Computed values

HSE06 run on Pb2 Se2 Sn1 Te1 (No. 71) finished: calculated band gap = 0.17 eV
PBEsol run on Mo2 Ta1 (No. 123) (remark: without LO-TO splitting) finished: highest zone-center phonon = 258 cm-1
HSE06 run on Co1 Ru1 Ta4 (No. 97) finished: bulk modulus = 239 GPa
PBEsol run on CsCl-type strontium telluride (No. 221) (remark: without LO-TO splitting) finished: highest zone-center phonon = 79 cm-1